Computed values

scheelite lanthanum niobate (001), 8.6-Å-thick slab
functional: PBEsol
E_vac − E_CBM: 3.0 eV

hafnium tantalum carbide (HfTaC2) (#166), (11-20) surface, 6.4-Å-thick slab
functional: PBE
average DOS within approximately ±0.2 eV of the Fermi level: 0.418 states/eV per atom

strontium copper nickel arsenide (SrCuNiAs2) (#119)
functional: PBEsol
volume per atom: 18 Å^3/atom

Bi1 Sb1 Se1 Te2 (#6), two-dimensional structure, 2-layer-thick film
functional: rev-vdW-DF2
effective mass of electrons: 0.10 m₀

As1 Ga4 P2 Sb1 (010) (#8), 10.0-Å-thick slab
functional: HSE06@PBE
ionization potential (IP): 5.3 eV

M'-yttrium tantalate (010), 11.1-Å-thick slab
functional: PBE
E_vac − E_CBM: 3.4 eV

chalcopyrite silver aluminum diselenide
functional: HSE03
calculated energy gap: 2.0 eV
experiment: band gap = 2.55 eV (chalcopyrite)

ordered InAs0.5Sb0.5 (11-20) (#156), 8.9-Å-thick slab
functional: PBEsol
ionization potential (IP): 4.9 eV

dinickel germanide (11-20) (#194), 6.0-Å-thick slab
functional: PBEsol
electron work function: 4.9 eV

gallium antimonide (100) (#119), 8.2-Å-thick slab
functional: r2SCAN
remark: doubtful
electron work function: 4.5 eV
experiment: GaSb (F-43m): work function = 4 eV (single crystal, (100) face, p-type)

Fe6AlAsN2 (I-42m)
functional: HSEsol
calculated energy gap: 0.0 eV

intermetallic FePd2Co3Ni3 (#157)
functional: LDA
average DOS within approximately ±0.4 eV of the Fermi level: 1.132 states/eV per atom
DOS spin polarization near EF: -58.90 %
largest local spin magnetic moment μ_spin: 2.684 μB

lanthanum(III) oxide (0001) (#164), 5.9-Å-thick slab
functional: LDA
ionization potential (IP): 5.8 eV

aluminum gallium arsenide (Al2GaAs3) (#156), (11-20) surface, 4.0-Å-thick slab
functional: PBE0@PBE
calculated energy gap: 3.2 eV

NbVN2 (Pmm2), neutral Nb-on-V antisite, 32-atom cell
functional: PBEsol
average DOS within approximately ±0.4 eV of the Fermi level: 0.171 states/eV per atom

yttrium(III) chloride (#12), two-dimensional structure, 2-layer-thick film
functional: r2SCAN+D3(BJ)
cleaving energy: 0.2 J m-2

ordered Ge0.75Si0.25 (#166), neutral Ge_i center, 32-atom supercell
functional: GFN1-xTB (tight binding)
calculated ε(lowest unoccupied) − ε(highest occupied): 0.000 eV

rhombohedral perovskite potassium niobium oxide, Re_Nb center, 1 in every 7 substituted
functional: PBEsol
lattice constant a: 5.615 Å
lattice parameter c: 6.883 Å
avg. dopant–NN distance (6 neighbors): 1.922 Å
relative change in volume per atom: -2.271 %

intermetallic Ni6CuAg2In3 (#187)
functional: LDA
remark: doubtful: it includes the strain energy of another functional's geometry
enthalpy of formation: 0.1 eV atom⁻¹

C1 Si1 Sn1 (#156), Al_Sn center (4-fold site), 1 in every 8 substituted
functional: PBEsol
substitution energy E_sub: -1.3 eV

silver(II,III) oxide (#14), neutral O_i center, 28-atom supercell
functional: PBEsol
greatest distance moved by any host atom: 0.894 Å

S1 Te1 Ti1 (#156), two-dimensional structure, 3-layer-thick film
functional: r2SCAN+D3(BJ)
remark: doubtful
electron work function: 5.2 eV

InSe, sheet
functional: PBEsol
ionization potential (IP): 6.0 eV

LN, thin (0001)-oriented layer, around 9 angstroms thick, outermost lithium swapped out for hydrogen
functional: HSE06@PBE
calculated minimum direct band gap: 5.377 eV